First-principles data

We ran transition-state theory on HSE06-D3(BJ)//r²SCAN+rVV10 on MoCl5 adsorbed on a full inhibitor layer of trimethoxy(propyl)silane (bound by Si(nPr)(OMe)3 + H* → SiC5H13O2* + CH4O; 2.5 per nm²) on amorphous HfO$_2$ surface bearing 6.7 OH groups per nm² (1.19 nm² cell) (remark: not checked against measurements; its electronic state is in doubt; one patch of a glass that a learned potential made; with estimated vibrations) and found that its log10 of the rate constant for non-dissociative desorption in s⁻¹ at 250 °C is 12.3.